Calculated properties

Task: estimate the ωB97X-D3(BJ) result for gaseous MoO2Cl2(py)⁻ (doublet, anion of: dichlorodioxo(pyridine)molybdenum).
Answer: Hirshfeld spin density on each oxygen atom 0.06, Hirshfeld spin density on each chlorine atom 0.05 and Hirshfeld spin population on the pyridine ligand 0.04